Calculated properties

Formula & Symmetry & System & Theory & Remark & Result \\
\hline
monoclinic ZrO2 & P21/c & Nb on Zr's site, charge 0, spin 1/2, about C1 symmetry, nucleus: Zr with 7 O at 2.04 to 2.28 Å, 3.32 Å from the atom with the most spin & hybrid DFT (HSE06) & hardly checked against measurements for such a metal; the isotropic part is numerically unsure by about 3 MHz; the isotropic part lacks core polarization & ⁹¹Zr isotropic hyperfine coupling constant -4.01 MHz \\
the gas-phase ligand exchange InF3 + BCl3 → InClF2 + BCl2F & - & - & ωB97M-V//ωB97X-D3(BJ) & not checked against measurements & ΔH_rxn at 298 K -122.3 kJ/mol; reaction free energy ΔG at 100 °C and 1 bar -128.2 kJ/mol; reaction free energy ΔG at 200 °C and 1 bar -129.7 kJ/mol; reaction free energy ΔG at 300 °C and 1 bar -131.1 kJ/mol; reaction free energy ΔG at 400 °C and 1 bar -132.4 kJ/mol \\
crystalline InGaZnO4 (R3m) containing 7.7×10²⁰ cm⁻³ of substitutional Pb on 6.25% of the Zn positions & - & Ga–Zn layer-segregated crystal, periodically repeated neutral dopant, fixed undoped r2SCAN cell, mirror-only (m) site & DFT (r2SCAN) & not checked against measurements & c-axis lattice strain upon cell relaxation 0.818 %; lattice strain ε⊥c for an unconstrained cell 0.169 %; lattice strain Δa/a0 normalised by the number of dopant atoms per unit volume 5.02 Å^3; computed energy gap change attributable purely to doping-induced lattice strain -0.056 eV \\
a-In–Ga–Zn–O with cation ratio In:Ga:Zn = 3:1:2 & - & O atom (neighbours Ga at 1.87 Å (which has 4 O), Zn at 2.19 Å (4 O), In at 2.31 Å (5 O), In at 2.35 Å (5 O); 2.79 Å from the defect) at an O vacancy (charge +2; the missing O was bonded to 3 In and 1 Zn; nearest metals In at 2.4 Å, In at 2.4 Å, In at 2.4 Å, Zn at 2.9 Å and In at 3.2 Å), 1 eV smearing, energy calibration from the experimental ZnO peak position & r2SCAN with half a core hole & such values missed their lab check; a learned potential made the glass & X-ray absorption onset E_onset at the O K edge (0.25 Mb criterion) 531.25 eV; absorption-weighted mean photon energy ⟨E⟩ at the O K edge from 528 to 548 eV 538.51 eV; position of the 1st of 3 absorption peaks at the O K edge 533.8 eV; O K-edge absorption peak energy (2nd of 3 peaks) 540.3 eV; O K-edge absorption peak energy (3rd of 3 peaks) 545.5 eV \\
bare amorphous HfO2 & - & surface Hf atom (bonded to 5 O, and to O of the adsorbate; 1.9 Å below the adsorbate-free surface's top heavy atom) beside reacted H2O (split into OH (on Hf) and H (on O)), coverage 0.84 per nm² & HSE06 ΔSCF on r2SCAN+rVV10 geometries & its lab check passed, but had no case like this; one small patch, and a learned potential made the glass; other products may be lower; less sure for a transition metal in a compound & Hf 4f7/2 binding energy shift relative to the substrate peak -0.12 eV \\
gaseous Sr(O2CH) & - & name: (formato)strontium & binary-encounter-Bethe (BEB) theory on G0W0 levels//ωB97X-D3(BJ) & this method missed its lab check & total electron ionization (EI) cross-section maximum 9.68 Å² \\
reaction Rh(C2H4)2(Cp)* → Rh(cyclo[CCHCHCHCH])(C2H4)2* + H* on Rh(211) precovered with 7.9 O per nm² & - & slab cell with a surface area of 1.78 nm² & optB88-vdW//rev-vdW-DF2 & the same calculation in rev-vdW-DF2 missed its lab check on clean surfaces' barriers; the layer rearranges into a higher form than its reference, and a lower one may exist; an adsorbate's ring lies on the surface, and has nearly left its metal; an adsorbed state may be short-lived; the barrier may be too high, as the path starts above the reactants' lowest state & activation barrier relative to the adsorbed reactant 1.13 eV \\
Pt & Fm-3m & in shear on (110) along [1-10], other stresses relaxed & DFT (r2SCAN) & a lower, probably false magnetic state was set aside & lowest Christoffel eigenvalue ρv² over all propagation directions at 3.5% shear strain 16.2 GPa \\